a mean-field microkinetic model on optB88-vdW//rev-vdW-DF2 (worse than guessing on published processes) run on thermal ALD of Al3Sc on Al/Sc-terminated Al3Sc(111) from Sc(MeCp)3, then Al(CH3)3, then H2, doses: 10 Pa for 2 s then 100 Pa for 10 s then 100 Pa for 10 s, with 5 s purges (remark: this model missed its lab check; growth from the precursor alone may be false; the precursor already loosens a ligand as it lands; the model has no sink for the precursor's carbon, so any that stays limits growth; no growth of Al3Sc, with solid C favoured; that may be false, as this functional puts deposition too far uphill) finished: net Al growth per cycle (100 °C) = 0.00 atoms/nm², net Sc growth per cycle (100 °C) = 0.00 atoms/nm², net Al growth per cycle (200 °C) = 0.00 atoms/nm², net Sc growth per cycle (200 °C) = 0.00 atoms/nm²
r²SCAN-D4//ωB97X-D3(BJ) run on electron-impact ion-pair formation from gas-phase InH₂Cl giving InH₂⁺ and Cl⁻ (remark: not checked against measurements) finished: thermochemical threshold energy at 0 K = 7.39 eV